Simulation summary

1,3-dimethylimidazol-2-ylidene adsorbed on Mo(110), with half a layer of O in threefold hollows (2×1), intact molecule, surface coverage 0.89 nm^-2 by r2SCAN+rVV10 -> distortion energy of the surface on adsorption 0.51 eV, E(adsorbate in adsorbed geometry) − E(relaxed free adsorbate) 0.23 eV, ΔE$_{int}$ of the deformed adsorbate and slab -2.69 eV, E$_{ads}$,nl (nonlocal dispersion part of the adsorption energy) -0.59 eV
CO2 adsorbed on bare Ge(100), with buckled dimers (p(2×2)), coverage 0.78 per nm², intact by r2SCAN+rVV10 -> distortion energy of the surface on adsorption 0.00 eV, E(adsorbate in adsorbed geometry) − E(relaxed free adsorbate) 0.00 eV, ΔE$_{int}$ of the deformed adsorbate and slab -0.28 eV, E$_{ads}$,nl (nonlocal dispersion part of the adsorption energy) -0.14 eV, ΔZPVE upon adsorption 0.01 eV, top harmonic vibrational wavenumber of the adsorbate 2397 1/cm
CHF3 adsorbed on amorphous HfO2 with 6.7 OH per nm², coverage 0.84 per nm², intact by r2SCAN+rVV10 (remark: one small patch, and a learned potential made the glass) -> distortion energy of the surface on adsorption 0.04 eV, E(adsorbate in adsorbed geometry) − E(relaxed free adsorbate) 0.02 eV, ΔE$_{int}$ of the deformed adsorbate and slab -0.74 eV, E$_{ads}$,nl (nonlocal dispersion part of the adsorption energy) -0.29 eV, ΔZPVE upon adsorption 0.02 eV, top harmonic vibrational wavenumber of the adsorbate 3150 1/cm
Hf(OiPr)4 adsorbed on amorphous SiO2 with 4.1 OH per nm², intact molecule, surface coverage 0.34 nm^-2 by r2SCAN+rVV10 (remark: one small patch, and a learned potential made the glass; the surface is metastable, as it has a lower form; at best metastable, as a reacted form is lower in r2SCAN+rVV10) -> distortion energy of the surface on adsorption 0.21 eV, E(adsorbate in adsorbed geometry) − E(relaxed free adsorbate) 0.42 eV, ΔE$_{int}$ of the deformed adsorbate and slab -2.23 eV, E$_{ads}$,nl (nonlocal dispersion part of the adsorption energy) -0.68 eV
B$_2$H$_6$ on the bare p(2×2)-reconstructed Si(100) surface with buckled dimers, intact molecule, surface coverage 0.85 nm^-2 by r2SCAN+rVV10 (remark: at best metastable, as a reacted form is lower in r2SCAN+rVV10) -> distortion energy of the surface on adsorption 0.06 eV, E(adsorbate in adsorbed geometry) − E(relaxed free adsorbate) 0.08 eV, ΔE$_{int}$ of the deformed adsorbate and slab -0.56 eV, E$_{ads}$,nl (nonlocal dispersion part of the adsorption energy) -0.19 eV
atomic O adsorbed on amorphous Al2O3 with 7.2 OH per nm², coverage 0.90 per nm² by r2SCAN+rVV10 (remark: one small patch, and a learned potential made the glass; the surface is metastable, as it has a lower form; at best metastable, as a reacted form is lower in r2SCAN+rVV10; a bond of the surface opens) -> distortion energy of the surface on adsorption 1.48 eV, ΔE$_{int}$ of the deformed adsorbate and slab -3.33 eV, E$_{ads}$,nl (nonlocal dispersion part of the adsorption energy) -0.10 eV, ΔZPVE upon adsorption 0.09 eV, top harmonic vibrational wavenumber of the adsorbate 876 1/cm
trifluoroacetylacetone (enol) adsorbed on Ru(0001), with a quarter layer of O in hcp hollows (2×2), intact molecule, surface coverage 0.99 nm^-2 by r2SCAN+rVV10 -> distortion energy of the surface on adsorption 0.26 eV, E(adsorbate in adsorbed geometry) − E(relaxed free adsorbate) 2.38 eV, ΔE$_{int}$ of the deformed adsorbate and slab -4.10 eV, E$_{ads}$,nl (nonlocal dispersion part of the adsorption energy) -0.83 eV
BuOH adsorbed on bare W(110), coverage 0.88 per nm², intact by r2SCAN+rVV10 -> distortion energy of the surface on adsorption 0.10 eV, E(adsorbate in adsorbed geometry) − E(relaxed free adsorbate) 0.06 eV, ΔE$_{int}$ of the deformed adsorbate and slab -1.53 eV, E$_{ads}$,nl (nonlocal dispersion part of the adsorption energy) -0.47 eV